Simulation summary

formula; case; method; remark; lower limit of log10 of the uptake rate on TiN(100) over that on SiO2 at 150 °C; lower limit of log10 of the uptake rate on TiN(100) over that on SiO2 at 250 °C; log10 of the TiN(100)/SiO2 uptake rate ratio, upper limit, at 150 °C; log10 of the TiN(100)/SiO2 uptake rate ratio, upper limit, at 250 °C
clean TiN(100) vs. a-SiO2 with 4.1 OH/nm²; "initial uptake of tricarbonyl(trimethylenemethane)ruthenium after the inhibitor (dimethylamino)trimethylsilane (100 Pa; a full layer wherever it stays), precursor partial pressure 10 Pa"; transition-state theory on rev-vdW-DF2//r2SCAN+rVV10 (no better than guessing on published processes); "this method missed its lab check on sticking probabilities; first steps on ideal surfaces, not a film's selectivity; one patch of a glass that a learned potential made; the limits are for a further step that takes 1 s or no time; the reference surface relaxed to a lower form; the slab has a lower form; this approach missed its lab check on selectivity; uptake on SiO2 is rough"; 30.5; 22.4; 40.5; 33.8